Calculated properties

Q: What does PBEsol give for a (110)-oriented surface of Fe3Co3Pt2Ni2 (space group P4mm) (film 5.9 angstroms in thickness)?
A: The work function φ is 5.18 eV.

Task: estimate the r2SCAN result for the (110) surface of LaSc2In3 (space group P4/mmm) (10.2 Å film).
Answer: work function φ 3.44 eV

Task: estimate the PBEsol result for a (101)-oriented surface of YRuSb2 (space group P4/nmm) (film 11.8 angstroms in thickness).
Answer: work function φ 4.42 eV

Task: estimate the vdW-DF-cx result for a film, in (110) orientation, of Sr4Ca3 (around 10 Å thick, {110} surface in the parent cubic setting, substitutional Ba on the outermost Ca sites).
Answer: work function φ 0.91 eV

Task: estimate the PBEsol result for a (100)-oriented surface of CrFe3Ir4 (space group I4/mmm) (film 7.5 angstroms in thickness) (remark: doubtful).
Answer: work function φ 5.10 eV

Q: What does PBEsol give for a (11-20)-oriented surface of MgTi5 (space group P-6m2) (film 4.4 angstroms in thickness)?
A: The work function φ is 3.41 eV.

Task: estimate the r2SCAN result for the (100) surface of HfSe (space group I41md) (5.3 Å film).
Answer: work function φ 4.18 eV

Q: What does HSE06 give for the (001) surface of ZrCd (space group P4/nmm) (8.9 Å film)?
A: The work function φ is 3.82 eV.

Task: estimate the HISS result for a film, in (110) orientation, of MgZrZn2 (~9 Å thick).
Answer: work function φ 3.89 eV

Q: What does HISS give for a film, in (010) orientation, of CaAgGe2 (thickness: approx. 8 Å, indexing: ordered cell, substitution: Cu for outermost Ag)?
A: The work function φ is 4.11 eV.

Q: What does PBEsol give for the (001) surface of Cs2HgBr (space group Cmcm) (10.3 Å film)?
A: The work function φ is 1.93 eV.

Task: estimate the PBEsol result for a (010)-oriented surface of Y6AuSe5 (space group C2/m) (film 18.2 angstroms in thickness).
Answer: work function φ 2.92 eV

Q: What does rev-vdW-DF2 give for a film, in (0001) orientation, of Pt3Ag2 (~12 Å thick)?
A: The work function φ is 6.15 eV.

Task: estimate the r2SCAN result for a (001)-oriented surface of BaIr4Si4 (space group I4/m) (film 8.2 angstroms in thickness).
Answer: work function φ 4.39 eV

Task: estimate the r2SCAN result for a (100)-oriented surface of CaMnFeSi2 (space group I-4m2) (film 5.8 angstroms in thickness).
Answer: work function φ 3.89 eV

Q: What does HSE06 give for a film, in (110) orientation, of AuZn2Ga (roughly 7 Å in thickness, outermost Au sites occupied by Hf)?
A: The work function φ is 3.63 eV.